Simulation summary

| formula | symmetry | functional | total magnetic moment per atom [μB per atom] |
|---|---|---|---|
| copper iron scandium oxide CuFeSc2O5 | Pmn21, #31 | r2SCAN+U | 0.00 |
| Fe5Te2I8 | Cm, #8 | r2SCAN+U+rVV10 | 0.00 |